DFT results

| Compound | Space group | Case | Method | Remark | Result |
|---|---|---|---|---|---|
| tantalum monoarsenide | #109 | self-supporting film (orientation (112), thickness 0.67 nm), thickness: 6 atomic layers, surfaces: nonequivalent, top termination: Ta | PBEsol on rescaled r²SCAN geometries | functionals differ widely on its moments | max. site magnetic moment 0.00 μB |
| iridium monosilicide | #62 | suspended 0.62 nm diameter [100]-oriented nanowire, 12 atoms per unit cell, composition Ir6Si6 | r²SCAN | magnetic here, unlike the bulk, perhaps spuriously; functionals differ widely on its moments | max. site magnetic moment 0.51 μB; lowest site magnetic moment (largest moment taken as positive) -0.01 μB; summed site magnetic moments Σm_i per 12-atom cell 1.03 μB |
| cobalt disilicide | #225 | suspended 1.2 nm diameter [100]-oriented nanowire, 48 atoms per unit cell, composition Co16Si32 | r²SCAN | magnetic here, unlike the bulk, perhaps spuriously; functionals differ widely on its moments; its moments gain little, and may vanish with more k-points | max. site magnetic moment 1.06 μB; lowest site magnetic moment (largest moment taken as positive) -0.13 μB; summed site magnetic moments Σm_i per 48-atom cell 3.73 μB |
| elemental rhodium | #225 | self-supporting film (orientation (110), thickness 1.75 nm), 13-atomic-layer-thick film | r²SCAN | magnetic here, unlike the bulk, perhaps spuriously; functionals differ widely on its moments | max. site magnetic moment 0.79 μB; lowest site magnetic moment (largest moment taken as positive) -0.79 μB; summed site magnetic moments Σm_i per 13-atom cell 0.00 μB |
| W | Im-3m | free-standing 0.48 nm thick (100) film, 3 atomic layers | PBEsol on rescaled r²SCAN geometries | functionals differ widely on its moments | max. site magnetic moment 0.09 μB; lowest site magnetic moment (largest moment taken as positive) -0.01 μB; summed site magnetic moments Σm_i per 3-atom cell 0.17 μB |
| CoSi | P213 | free-standing 0.75 nm diameter [111] nanowire, 32 atoms per repeat, as Co16Si16 | PBEsol on rescaled r²SCAN geometries | partly reconstructed from the ideal cut; a lower magnetic state may have been missed | max. site magnetic moment 1.49 μB; lowest site magnetic moment (largest moment taken as positive) -0.09 μB; summed site magnetic moments Σm_i per 32-atom cell 6.64 μB |
| tungsten silicide | #139 | self-supporting film (orientation (110), thickness 0.68 nm), 3 atomic layers thick, top surface covered by an ordered chlorine overlayer at 5.6 atoms nm⁻² | PBEsol on rescaled r²SCAN geometries | - | max. site magnetic moment 0.16 μB; lowest site magnetic moment (largest moment taken as positive) 0.00 μB; summed site magnetic moments Σm_i per 10-atom cell 0.28 μB |
| MoSi2 | I4/mmm | free-standing 0.95 nm diameter [110] nanowire, 24 atoms per repeat, as Mo8Si16 | PBEsol on rescaled r²SCAN geometries | partly reconstructed from the ideal cut; functionals differ widely on its moments | max. site magnetic moment 0.00 μB |